Calculated properties

| Crystal | Symmetry | Theory | Formation energy [eV/atom] |
|---|---|---|---|
| PbSnI6 | R3, No. 146 | PBE+D3 | -0.76 |